Computed values

At the PBEsol on rescaled r²SCAN geometries level, interstitial B in Mo3Si (Pm-3n) (under 1 bar each of B2H6 and H2, if no compound forms) (remark: not checked against measurements) shows a log₁₀ solubility of B (B/host atomic ratio) at 100 °C of -38.3, a log₁₀ solubility of B (B/host atomic ratio) at 400 °C of -18.6 and a log₁₀ solubility of B (B/host atomic ratio) at 800 °C of -9.3.